DFT results

HfSSe (P21/m), free-standing 2D crystal, 1L nanosheet | r2SCAN+D3(BJ) | energy of cleavage 0.32 J/m2
6R-PbI2, free-standing 2D crystal, 3-layer slab | r2SCAN+rVV10 | energy of cleavage 0.18 J/m2
BiSbSe3 (R3m), sheet, 3 layers | PBEsol+D3(BJ) | energy of cleavage 0.71 J/m2
3R-InSe, free-standing 2D crystal, 3-layer slab | PBE+D3(BJ) | energy of cleavage 0.32 J/m2
PdPtS4 (P2/m), free-standing 2D crystal, 1L nanosheet | rev-vdW-DF2 | energy of cleavage 0.42 J/m2
alpha-PtO2 (P-3m1), sheet, 1 layer | r2SCAN+D3(BJ) | energy of cleavage 0.46 J/m2
Al2SeS (R3m), free-standing 2D crystal, 1L nanosheet | PBE+D3(BJ) | energy of cleavage 0.29 J/m2
MoSeTe (P63mc), free-standing 2D crystal, 1L nanosheet | LDA | energy of cleavage 0.26 J/m2
Mo2WTaS8 (Cm), free-standing 2D crystal, 1L nanosheet | r2SCAN+D3(BJ) | energy of cleavage 0.48 J/m2
BN (P-6m2), free-standing 2D crystal, 1L nanosheet | rVV10 | energy of cleavage 0.39 J/m2
alpha-SnO, free-standing 2D crystal, 1L nanosheet | vdW-DF-cx | energy of cleavage 0.56 J/m2
NiTe (R-3m), free-standing 2D crystal, 1L nanosheet | LDA | energy of cleavage 0.70 J/m2